First-principles data

[r2SCAN ΔSCF] low quartz (silica), O–O complex (O_i–O_i), charge -2, atom: Si with 5 O at 1.67 to 1.76 Å, 1.5 Å from the defect (remark: such values missed their lab check; the frozen core may make Si's shifts 10 to 20% too large): Si 2p core-level shift relative to the perfect crystal = -2.58 eV, initial-state component of the silicon 2p XPS chemical shift, referenced to the defect-free host = -2.31 eV, core-hole screening component of the silicon 2p XPS chemical shift vs. the defect-free crystal = -0.27 eV
[LAK] interstitial O in a stack of monoclinic HfO2(010) between Mo(110) electrodes with 5.6 more O per nm², 1.3 Å from the electrode's outer plane at interface 1, 9.4×10¹³ per cm² (remark: one site in one model): electrons donated by the defect to the electrode (Bader) = -0.99, q_B(O), the net Bader charge = -1.25 e
[DFT-PBEsol] (11-20)-oriented 180° domain wall in GaN with the wurtzite structure, armchair-type inversion domain boundary, (0001) biaxial strain -1% (remark: not checked against measurements): domain wall energy = 395.2 mJ/m², domain-wall motion barrier per unit wall area = 329.5 mJ/m², polarisation difference between the two domains separated by the wall = 275.6 μC cm⁻²
[DFT-r2SCAN] amorphous InGaZnO4 of low density (4.75 g/cm³), In atom (with a share of the trapped electrons; neighbours O at 2.14, 2.18, 2.29 and 2.54 Å; nearest metal In at 2.86 Å; 1.94 Å from the defect) at an O vacancy (charge 0; the missing O was bonded to 3 In; nearest metals In at 1.9 Å, In at 2.1 Å, In at 2.4 Å, Ga at 3.3 Å and Ga at 3.6 Å) (remark: a learned potential made the glass): defect-induced increase in the s-electron population of the atom's sphere = 0.16
[CCSD(T)//ωB97X-D3(BJ)] the gas-phase ion-pair formation e⁻ + EtCOMe → CH3CO⁺ + C2H5⁻ + e⁻, parent molecule: 2-butanone (remark: not checked against measurements): 0 K thermochemical threshold energy = 10.69 eV
[r2SCAN+rVV10] pseudomorphic Ag on Zn(0001) (remark: this method missed its lab check on wetting): per-atom energy of deposited monolayer 1 relative to the unstrained bulk metal (negative if the film wets the substrate) = 0.49 eV, per-atom energy of added monolayer 2 with the unstrained bulk metal as zero = 0.40 eV, per-atom energy of added monolayer 3 with the unstrained bulk metal as zero = 0.34 eV, γ(1 ML/substrate) − γ(bare substrate), with μ_metal = E_bulk = 1.35 J m⁻², monolayer binding energy per adatom, relative to atoms in vacuum, for the first ML (> 0 if bound) = 2.68 eV, burial energy per atom of the first monolayer, below the substrate's top layer = -0.12 eV
[DFT-HSE06] an O vacancy near the interface of amorphous HfO2 on amorphous InGaZn4O7, 1.0 Å into the amorphous HfO2 from interface 1, total charge +2, reaction: H in the O vacancy + H on a nearby anion → the vacancy + H2 (remark: one path at one site in one model; an end point may not be fully relaxed; not checked against measurements): ΔE‡ (forward) = 0.40 eV, reverse barrier = 0.13 eV, reaction energy, ΔE = 0.26 eV
[rev-vdW-DF2] bare Ru(0001), ordered monolayer of the thiol C11H25NS (R-SH → RS* + ½ H2, R = 11-aminoundecyl), 5.29 molecules per nm², 1 per cell (remark: this kind of calculation missed its lab check; such changes were mostly too negative): work function difference (coated minus uncoated) = -2.69 eV